compound	space group	system	theory	remark	result
Au1 Ga3 Ni4	P4/mmm, no. 123	neutral point defect V<sub>Ga</sub> (site 3 of 3), 32-atom cell	GGA-PBEsol	-	DOS within ~0.4 eV of E<sub>F</sub> 0.491 states/eV per atom
Ca3Au2Zn9	C2/m	neutral Au-on-Ca antisite (next to 2 Au and 14 Zn), 28-atom cell	r2SCAN+SOC	-	DOS within ~0.4 eV of E<sub>F</sub> 0.352 states/eV per atom
niobium gallium carbide MAX phase	P6<sub>3</sub>/mmc, no. 194	point defect Al<sub>Ga</sub>, 1 in 8	TM	-	DOS within ~0.4 eV of E<sub>F</sub> 0.392 states/eV per atom
ZrWN2	P-6m2	O substituting for N (next to 2 W and 3 Zr), 1 in 16	r²SCAN	-	DOS within ~0.4 eV of E<sub>F</sub> 0.368 states/eV per atom
S6 Ta3 Te2 W1	P1, no. 1	-	rVV10	-	DOS within ~0.4 eV of E<sub>F</sub> 0.521 states/eV per atom
Cu1 Hf3	P4/mmm, no. 123	point defect Mo<sub>Hf</sub> (13-fold site), 1 in 24	HSE	-	DOS within ~0.4 eV of E<sub>F</sub> 0.663 states/eV per atom
VBr2I	Cmcm	Cl substituting for Br, 1 in 16	r2SCAN+D3(BJ)-ATM	doubtful: the cells may differ in a second way, such as a distortion that only some of them made, so their differences needn't come from the stated change	DOS within ~0.4 eV of E<sub>F</sub> 0.337 states/eV per atom; spin polarization ratio near the Fermi energy 99.26 %
Cu1 Ni3 Sb4 Sr2	P-4m2, no. 115	-	MS-B86bl	-	DOS within ~0.4 eV of E<sub>F</sub> 0.490 states/eV per atom
ordered Ti<sub>2</sub>Ge<sub>0.5</sub>Si<sub>0.5</sub>	P4/mcc, no. 124	-	WC	-	DOS within ~0.4 eV of E<sub>F</sub> 0.688 states/eV per atom
Al1 Cu1 Pd2	I4/mmm, no. 139	point defect Fe<sub>Pd</sub>, 25% Fe	LDA (VWN)	-	DOS within ~0.4 eV of E<sub>F</sub> 0.582 states/eV per atom; spin polarization ratio near the Fermi energy -53.48 %; net spin magnetization integrated over the cell 1.962 μB; largest local spin magnetic moment μ<sub>spin</sub> 2.070 μB
MgPd9Cu2	P4/mmm	-	r²SCAN	-	DOS within ~0.4 eV of E<sub>F</sub> 0.847 states/eV per atom
O6 Sr3 Ti2	I4/mmm, no. 139	-	r²SCAN	-	DOS within ~0.4 eV of E<sub>F</sub> 0.333 states/eV per atom
antiperovskite La<sub>3</sub>InC	-	-	GGA-PBEsol	-	DOS within ~0.4 eV of E<sub>F</sub> 0.781 states/eV per atom
Re3 S4 Sn1 Te4	R3m, no. 160	neutral point defect Sn<sub>Te</sub> (next to 2 Re and 1 Sn), 24-atom cell	AM05	-	DOS within ~0.4 eV of E<sub>F</sub> 0.421 states/eV per atom
SrMg5In2	Immm	Sn substituting for In, 1 in 6	GGA-PBEsol	-	DOS within ~0.4 eV of E<sub>F</sub> 0.380 states/eV per atom
ordered MgIn<sub>0.8</sub>Ga<sub>0.2</sub>	P4/mmm, no. 123	neutral point defect V<sub>Mg</sub> (site 3 of 3), 40-atom cell	GGA-PBEsol	-	DOS within ~0.4 eV of E<sub>F</sub> 0.391 states/eV per atom